{"compound": "ullmannite-type BiIrS", "method": "PET-OMAD-S (machine-learned potential)", "volume [Å³/atom]": 19.2}
{"compound": "In6PSb5", "space_group": "No. 21", "method": "DFT (r2SCAN)", "volume [Å³/atom]": 33.4}
{"compound": "InCo2Zn", "space_group": "No. 123", "method": "DFT-LDA", "volume [Å³/atom]": 12.6}
{"compound": "MoNbVP3", "space_group": "No. 146", "system": "+1.6% (0001) biaxial strain", "method": "SOGGA", "volume [Å³/atom]": 14.4}